Computed values

monoclinic Pd$_3$NiGe$_2$Si$_2$ (#6), +0.75% [100] uniaxial strain; GGA-PBE; average DOS within approximately ±0.2 eV of the Fermi level: 0.320 states/eV per atom; strain energy E$_s$: 0.424 meV atom⁻¹; tension-positive uniaxial stress: 1.060 GPa
Sc3InGaN5 (Cm); PET-OMat-S (machine-learned potential); compression modulus: 183 GPa
rhombohedral Pb$_3$Mn$_2$O$_6$ (#167); r²SCAN; calculated band gap on the k-point mesh, which may exceed the true gap (0 if below 0.1 eV): 0.58 eV
Sr3Ru2O7 (I4/mmm), +2% uniaxial strain along [100]; GGA-PBE; total magnetic moment per atom: 0.34 μ_B/atom